DFT results

Crystal, Symmetry, Case, Method, Remark, Result
wurtzite GaN, "P63mc, #186", "(F_N + Li_Ga) complex, charge 0, Cs symmetry, local vibrational mode: the 4th highest of 6, in a phonon gap", r2SCAN meta-GGA, -, fraction of the mode's kinetic energy localized on the defect's Li atom 0.27; KE(N)/KE(mode) for N at 1.96 Å from defect Li (higher ratio of 2 such atoms) 0.20; KE(N)/KE(mode) for N at 1.96 Å from defect Li (lower ratio of 2 such atoms) 0.19; angle between the c axis and the displacement of the defect Li atom 88 °
zinc-blende InP, "F-43m, #216", "(V_P + H_i) complex, charge 0, C2v symmetry, local vibrational mode: the 2nd highest of 3, a bend or wag of H across its bonds to In and In", r2SCAN meta-GGA, the cell may be too small; may depend on the cell's size and k-points, fraction of the mode's kinetic energy localized on the defect's H atom 0.99; angle between ⟨100⟩ and the displacement of the defect H atom 1 °
cubic Y2O3, Ia-3, "Si on Y's site, charge +2, C1 but nearly C2 symmetry, local vibrational mode: the 4th highest of 4, mostly of atoms other than the defect's Si", r2SCAN meta-GGA, -, KE(O)/KE(mode) for O at 1.68 Å from defect Si (higher ratio of 2 such atoms) 0.34; KE(O)/KE(mode) for O at 1.69 Å from defect Si (higher ratio of 2 such atoms) 0.32; KE(O)/KE(mode) for O at 1.68 Å from defect Si (lower ratio of 2 such atoms) 0.14; fraction of the mode's kinetic energy localized on the defect's Si atom 0.09; KE(O)/KE(mode) for O at 1.69 Å from defect Si (lower ratio of 2 such atoms) 0.08
zinc-blende AlAs, F-43m, "vacancy of As next to interstitial H, charge -1, Cs symmetry, local vibrational mode: the 3rd highest of 5, a bend or wag of H across its bonds to Al and Al", r2SCAN meta-GGA, -, "fraction of the mode's kinetic energy localized on the defect's H atom 0.87; modal KE fraction (Al neighbour, 1.64 Å from defect H) 0.06; modal KE fraction (Al neighbour, 1.87 Å from defect H) 0.03; angle between ⟨100⟩ and the displacement of the defect H atom 20 °"
cubic GaAs, -, "(Be_Ga + N_As) complex, charge -1, C3v symmetry, local vibrational mode: the 2nd highest of 4, shared by the defect's N and Be, 2-fold degenerate", r2SCAN meta-GGA, -, fraction of the mode's kinetic energy localized on the defect's N atom 0.75; fraction of the mode's kinetic energy localized on the defect's Be atom 0.22
alpha-quartz GeO2, -, "Si_Ge defect, charge 0, C2 symmetry, local vibrational mode: the 8th highest of 10, in a phonon gap", r2SCAN meta-GGA, -, fraction of the mode's kinetic energy on a nearby Ge atom (smaller contribution of 2 such atoms) 0.03